Within r2SCAN+U, CaMn2F10 (C2) is found to have a nearest-neighbour Mn–F distance of 1.73 Å and a nearest-neighbour Ca–F distance of 2.23 Å.
ScPd$_6$Ge (Amm2) was studied in r2SCAN meta-GGA, where its ħω_p (intraband, unscreened) equals 4.21 eV, its lowest principal unscreened plasma frequency equals 3.93 eV, its plasmonic FOM (−Re ε/Im ε) at 633 nm equals 0.19, its percentage of solar radiation absorbed by an opaque slab equals 39 %, its visible transmittance T$_{vis}$ at a film thickness of 10 nm equals 22 % and its hyperbolic spectral bandwidth Δ(ħω) equals 0.00 eV.
SrCaS$_6$ (C2) was studied in r2SCAN meta-GGA, where its avg. Bader charge (Sr) equals 1.57 e, its avg. Bader charge (Ca) equals 1.55 e and its avg. Bader charge (S) equals -0.52 e.
VPd$_{12}$Au$_3$ (P4/mmm) was studied in r2SCAN meta-GGA, where its size of the spin moment per vanadium atom with spin-orbit interaction included equals 1.34 μ_B, its size of the spin moment per palladium atom with spin-orbit interaction included equals 0.00 μ_B and its total spin magnetization with SOC equals 0.00 μB per formula unit.
Hf$_2$PdPt (Pmn2$_1$) was studied in r2SCAN meta-GGA, where its ħω_p (intraband, unscreened) equals 3.02 eV, its lowest plasmon frequency equals 14.77 eV, its percentage of solar radiation absorbed by an opaque slab equals 47 %, its visible transmittance T$_{vis}$ at a film thickness of 10 nm equals 27 %, its hyperbolic spectral bandwidth Δ(ħω) equals 0.00 eV and its average imaginary part of the interband relative permittivity (800–2500 nm) equals 32.
Within r2SCAN shifted to the HSE06 gap+SOC, LiBiSnTe$_3$ (P3m1) is found to have a real part of the refractive index at 589 nm with the electric field perpendicular to c of 4.38 and a RI at 589 nm (along c) of 5.03.
K$_4$U$_3$NbO$_{12}$ (Im$\bar{3}$m) was studied in r2SCAN+U shifted to the HSE06 gap, where its E$_{onset}$ (direct absorption, α = 10/μm) equals 4.82 eV, its absorption coefficient at 589 nm from direct transitions equals 0.00 per μm and its ideal solar conversion efficiency of a 0.5 micron thick PV cell without phonon-assisted absorption equals 0.1 %.
Sb$_2$TeS$_2$ (R$\bar{3}$m) was studied in r2SCAN+rVV10, where its m$_h$* (ab plane) equals 0.59 m_e and its c-axis hole mass m$_h$,c equals 0.45 m_e.
GdBiCu$_2$O$_2$S$_2$ (P4mm) was studied in HSE06 hybrid DFT, where its theoretical lowest direct bandgap equals 1.74 eV and its theoretical E$_g$^SOC equals 1.48 eV.
Within r2SCAN+U, Y2FeIrO7 (Imma) is found to have a d ln M/d ln V of 0.45 and a B of 191 GPa.
Within r2SCAN meta-GGA, Ag$_2$BiCuF$_8$ (P$\bar{1}$) is found to have a C$_{11}$ of 94.6 GPa, a C$_{12}$ of 53.3 GPa, a C$_{13}$ of 59.9 GPa, a C$_{22}$ of 103 GPa, a C$_{23}$ of 58.4 GPa and a C$_{33}$ of 88.1 GPa.
Within r2SCAN+U, Li6Mn5Fe(BO3)6 (Pm) is found to have an average QTAIM atomic volume of Li of 3.0 Å3, an average QTAIM atomic volume of Mn of 10.9 Å3, an average QTAIM atomic volume of Fe of 10.7 Å3, an average QTAIM atomic volume of B of 1.6 Å3 and an average QTAIM atomic volume of O of 14.9 Å3.
Ba$_3$TiP$_3$ (Cmce) was studied in r2SCAN+rVV10, where its Ti atomic magnetic moment μ(Ti) equals 0.43 μ_B.
Within r2SCAN meta-GGA, HfFe4In (F-43m) is found to have a real part of the dielectric function at 633 nm of 0.75 and an imaginary part of the dielectric constant at a wavelength of 633 nm of 25.
CaMn3Ge2 (P63/mmc) was studied in r2SCAN meta-GGA, where its 3d-projected local density of states at the Fermi level per eV per calcium atom equals 0.30, its 3d-projected local density of states at the Fermi level per eV per manganese atom equals 0.53, its 4s-projected local density of states at the Fermi level per eV per germanium atom equals 0.011 and its 4p-projected local density of states at the Fermi level per eV per germanium atom equals 0.23.
Cs2KNbBr6 (C2/m) was studied in r2SCAN+rVV10, where its electron DOS effective mass equals 2.2 m_e, its N$_c$ at 300 K equals 8e+19 cm⁻³, its energy separation to the next conduction band of the same spin equals 2.08 eV, its energy separation to the opposite-spin conduction band minimum equals 0.79 eV, its hole effective mass m$_h$* equals 4.3 m_e and its m$_h$* (DOS) equals 4.5 m_e.
Within r2SCAN meta-GGA, Ni$_3$VS$_4$ (P$\bar{4}$3m) is found to have a nearest-neighbour V–S distance of 2.19 Å and a nearest-neighbour Ni–S distance of 2.25 Å.
Within r2SCAN meta-GGA, Co$_2$ZnGa$_5$ (P4$_2$/m) is found to have a formation energy per atom of -0.2 eV/atom.
CeCdPa2O8 (I-4m2) was studied in r2SCAN shifted to the HSE06 gap, where its E$_{onset}$ (direct absorption, α = 1/μm) equals 3.52 eV, its theoretical optical absorption onset relative to E$_g$ equals 0.16 eV, its E$_{onset}$ (direct absorption, α = 10/μm) equals 3.67 eV, its absorption coefficient at 589 nm from direct transitions equals 0.00 per μm and its ideal solar conversion efficiency of a 0.5 micron thick PV cell without phonon-assisted absorption equals 1.2 %.
Within r2SCAN+rVV10, Ca4GeBr4 (C2/m) is found to have a theoretical E$_{gap}$ of 0.6 eV.
SrCuSi$_2$ (P2$_1$/m) was studied in r2SCAN meta-GGA, where its average QTAIM atomic volume of Sr equals 17.7 Å3, its average QTAIM atomic volume of Cu equals 15.9 Å3 and its average QTAIM atomic volume of Si equals 21.7 Å3.
RbLiOs$_2$O$_8$ (C2/m) was studied in r2SCAN meta-GGA, where its m$_h$* at 8° from [101] equals 29 m_e and its hole effective mass along [010] equals 30 m_e.
Ru$_2$ZnSi (Cmcm) was studied in r2SCAN meta-GGA, where its real part of the dielectric function at 633 nm equals 1.5 and its imaginary part of the dielectric constant at a wavelength of 633 nm equals 6.7.
Ti$_4$ZnSn (Pmmn) was studied in r2SCAN meta-GGA, where its total magnetic moment per atom equals 0.0 μB per atom.